Calculated properties

a-Si3N4 with 4.3 NH2/nm² and 4.3 NH/nm², reaction [C4H11N]* + HfCl4 → [C4H11N]·HfCl4* at a full inhibitor layer of butylamine (bound by BuNH2 → C4H11N*; 1.7 per nm²), 1.16 nm² cell, gas at 10 Pa | transition-state theory on rev-vdW-DF2//r²SCAN+rVV10 (remark: not checked against measurements; an unconfirmed saddle; its edge-sharing tetrahedra may be unusually reactive; one patch of a glass that a learned potential made; the product can fall back, so it assumes a further step that takes 1 s; the reference layer relaxed to a lower form; the separated products may be too high; the slab has a lower form; with estimated vibrations) | log10 of the net rate per site in s⁻¹, ignoring competing reactions (150 °C): -8.9 | log10 of the net rate per site in s⁻¹, ignoring competing reactions (250 °C): -7.2 | log10 of the net rate per site in s⁻¹, ignoring competing reactions (350 °C): -6.0
amorphous SiO2 film surface with an areal OH density of 4.1/nm², reaction O-H* + Hf(MeCp)2Me2 → O-Hf(MeCp)2Me* + CH4 (Hf(MeCp)2Me2 = dimethylbis(methylcyclopentadienyl)hafnium) at a full inhibitor layer of acetic acid (bound by AcOH + OH* → C2H3O2* + H2O; 3.4 per nm²), less one molecule per cell,, 1.45 nm² cell, gas at 10 Pa | transition-state theory on ωB97M-V//r²SCAN+rVV10 (remark: not checked against measurements; an unconfirmed saddle; one patch of a glass that a learned potential made; the separated products may be too high; the slab has a lower form; with estimated vibrations) | log10 of the net rate per site in s⁻¹, ignoring competing reactions (150 °C): -2.2 | log10 of the net rate per site in s⁻¹, ignoring competing reactions (250 °C): -2.4 | log10 of the net rate per site in s⁻¹, ignoring competing reactions (350 °C): -2.5